Simulation summary

PBE run on Ga3PSb2 in P3m1, No. 156, at 3 GPa finished: lattice constant a = 4.141 Å, lattice constant c = 20.55 Å, calculated density = 5.264 g cm⁻³, average nearest-neighbour interatomic distance = 2.504 Å, shortest bond length from Sb to its first coordination sphere = 2.582 Å, longest Sb–neighbour distance in the first coordination sphere = 2.656 Å